{"formula": "bare Ru(0001) versus amorphous Si3N4 with 4.3 F and 4.3 NH per nm²", "case": "initial uptake of tricarbonyl(trimethylenemethane)ruthenium after the inhibitor (dimethylamino)trimethylsilane (100 Pa; a layer with a one-molecule gap in each cell wherever it stays), gas-phase precursor at a pressure of 10 Pa", "xc": "transition-state theory on r²SCAN+rVV10 (no better than guessing on published processes)", "remark": "this method missed its lab check on sticking probabilities; first steps on ideal surfaces, not a film's selectivity; one patch of a glass that a learned potential made; the limits are for a further step that takes 1 s or no time; the slab has a lower form; this approach missed its lab check on selectivity; uptake on Ru(0001) may be too high; uptake on fluorinated Si3N4 may be too low", "lower limit of log10 of the uptake rate on Ru(0001) over that on fluorinated Si3N4 (250 °C)": 12.9, "lower limit of log10 of the uptake rate on Ru(0001) over that on fluorinated Si3N4 (350 °C)": 11.6, "upper limit of log10 of the uptake rate on Ru(0001) over that on fluorinated Si3N4 (250 °C)": 15.1, "upper limit of log10 of the uptake rate on Ru(0001) over that on fluorinated Si3N4 (350 °C)": 14.3}